Compound, Symmetry, Method, Result
monoclinic Ba2Pd(AsO4)2, "C2/m, #12", DFT (r2SCAN), energy above hull 13 meV/atom; cohesive energy 4.82 eV/atom; density 4.79 g/cm³
tetragonal CaPt4Zn8, "I4/mmm, #139", DFT (r2SCAN), resistivity times mean free path along worst axis 18.9 ×10⁻¹⁶ Ω m²